First-principles data

Calculations on Sr2CaTi3O9 (space group P4/mmm) (under an applied pressure of 6 GPa) with AM05 (remark: doubtful) yield a mh* (harmonic average over directions) of 1.095 m_0.
Calculations on OsSbSe (space group P21/c) (biaxially strained by +2.4% in the (001) plane) with LDA yield a mh* (harmonic average over directions) of 0.956 m_0, a strain energy of 23.52 meV per atom and an avg. in-plane stress (+ = tension) of 7.689 GPa.
Calculations on Ba3AsPO8 (space group R3m) with PBEsol+D3 yield a mh* (harmonic average over directions) of 2.463 m_0.
With PBE, we obtain for Mg6SeSTe4 (space group C222) (remark: doubtful) a mh* (harmonic average over directions) of 0.460 m_0.